Calculated properties

Formula & Space group & Case & Method & Result \\
\hline
MgAgSb & F-43m & (001) biaxial strain, ε = +2.4% & PBEsol & lowest optical phonon frequency at Γ (imaginary shown as negative) 128.7 cm-1 \\
V2Nb3Ta2C7 & R3m & - & PET-OMat-S (machine-learned potential) & lowest optical phonon frequency at Γ (imaginary shown as negative) 67.15 cm-1 \\
Pb2NbSnO6 & Pmm2 & - & MACE-MPA-0 (machine-learned potential) & lowest optical phonon frequency at Γ (imaginary shown as negative) -78.86 cm-1 \\
HfSnSSe3 & P3m1 & under 4.5 GPa pressure & LDA & lowest optical phonon frequency at Γ (imaginary shown as negative) 41.34 cm-1 \\
GeTi2O6 & C2 & - & MACE-MPA-0 (machine-learned potential) & lowest optical phonon frequency at Γ (imaginary shown as negative) 74.46 cm-1 \\
ScAlAs2 & P3m1 & - & PET-OMat-S (machine-learned potential) & lowest optical phonon frequency at Γ (imaginary shown as negative) 45.71 cm-1 \\
RhPd & P4/mmm & - & PBEsol & lowest optical phonon frequency at Γ (imaginary shown as negative) 178.8 cm-1 \\
CuAu-ordered AgInSe2 & - & - & r2SCAN+rVV10 & lowest optical phonon frequency at Γ (imaginary shown as negative) 20.55 cm-1 \\
rock-salt SnP & Fm-3m & +3% uniaxial strain along [001] & PET-MAD-S 1.6 (machine-learned potential) & lowest optical phonon frequency at Γ (imaginary shown as negative) -131.5 cm-1 \\
Al4PAs3 & Pmm2 & (001) biaxial strain, ε = +1% & PBEsol & lowest optical phonon frequency at Γ (imaginary shown as negative) 86.37 cm-1 \\
NiAgCu2 & P4/mmm & - & MACE-MPA-0 (machine-learned potential) & lowest optical phonon frequency at Γ (imaginary shown as negative) 116.3 cm-1 \\
Ba2GaTaO6 & Fm-3m & - & PBEsol & lowest optical phonon frequency at Γ (imaginary shown as negative) 126.1 cm-1; ε∞ (isotropic average) 4.889; long-wavelength refractive index n∞ averaged over polarisation directions 2.211; ne − no 0.000 \\
LuYO3 & P3m1 & - & PBEsol & lowest optical phonon frequency at Γ (imaginary shown as negative) 122.7 cm-1; ε∞ (isotropic average) 4.441; long-wavelength refractive index n∞ averaged over polarisation directions 2.107; ne − no -0.036 \\
ScNbO4 & P-4m2 & - & SevenNet-0+D3(BJ) (machine-learned potential) & lowest optical phonon frequency at Γ (imaginary shown as negative) -80.75 cm-1 \\
AlB2-type VB2 & P6/mmm & - & r2SCAN & lowest optical phonon frequency at Γ (imaginary shown as negative) 480.3 cm-1 \\
CsI & Fm-3m & (001) biaxial strain, ε = +1.5% & PBE+D3(BJ) & lowest optical phonon frequency at Γ (imaginary shown as negative) 57.26 cm-1 \\